vanadium tungsten oxide VWO4 (Pbcn); r²SCAN (remark: the magnetic order is undecided); magnetic moment per atom: 0.00 μB per atom
zirconium gallium nitride Zr4GaN2 (Cmcm), (1 3 0) facet; r²SCAN; r2SCAN energy change on adsorption of H2O without dissociation: -0.89 eV
As31 Be8 Bi1 Cd8 Si16 (P1), (1 1 0) facet; r²SCAN (remark: may be polar); surface energy: 0.72 J m-2
intermetallic LiRuSn4 (I4/mcm); r2SCAN+rVV10; magnetic moment per atom: 0.00 μB per atom
Sc7As2Te2 (Imm2), (010) surface; r²SCAN; surface energy: 0.81 J m-2
UHf4N6 (Cmcm); r²SCAN; ΔEf: -1.88 eV atom⁻¹
thorium tantalum oxide ThTa2O7 (C2/m), (2 0 -1) facet; r²SCAN; surface energy: 0.92 J m-2
intermetallic Ba3ZnIn (Cmcm); r2SCAN+rVV10; V/N: 41.2 Å^3/atom
high-temperature BaGeO3; DD-RSH-CAM with spin-orbit coupling; calculated electronic band gap: 7.64 eV
La4 N4 O1 Sr1 (I4/mmm); r²SCAN; density: 6.45 g/cm3; decomposition energy ΔEd (compound minus competing phases): 16 meV atom⁻¹; atomisation energy per atom: 5.76 eV atom⁻¹
Br2 F2 Ge1 (C2/c); r2SCAN+rVV10; density: 3.74 g/cm3; decomposition energy ΔEd (compound minus competing phases): 19 meV atom⁻¹; atomisation energy per atom: 3.36 eV atom⁻¹
K2ZnO2 (Ibam); the study of doping limits (r2SCAN, against HSE06's band edges); n-type doping limit (E_CBM − EF): 0.58 eV; VBM-referenced Fermi energy at the hole-doping limit: 0.07 eV
Ca8Cr7SbF40 (P-1); a learned potential, harmonic, on a structure that the potential relaxed and DFT didn't; lowest zone-center optical phonon frequency (MLIP, imaginary shown as negative): -108 cm^-1; MLIP highest zone-center phonon frequency without the non-analytical correction: 637 cm^-1; lowest phonon frequency at cell-doubling wavevectors from a machine-learning potential (negative if imaginary): -113 cm^-1; MLIP minimum phonon frequency ω_min (negative if imaginary, otherwise 0): -113 cm^-1; phonon ω_max (MLIP): 675 cm^-1
silver titanium oxide Ag2TiO3 (C2/c), (3 1 -1) facet; r²SCAN; surface energy: 0.61 J m-2
Ba6Ga2O8(O2) (I4/m), (112) surface; r²SCAN; surface energy: 0.58 J m-2
zirconium titanium oxide Zr15TiO32 (P1); r²SCAN; ΔEf: -3.71 eV atom⁻¹